Calculated properties

monoclinic Sn2GeSiO8 (space group #10), neutral oxygen monovacancy (VO) (next to 1 Ge and 2 Sn), 48-atom cell / HSEsol / computed largest eigenvalue gap in the neighborhood of the Fermi level 2.631 eV / computed gap between the highest occupied and lowest unoccupied levels 2.631 eV